Within DFT-r2SCAN, RaMgAcTaO6 in P21/m is found to have a mean atomic volume of 13.7 Å³ per atom.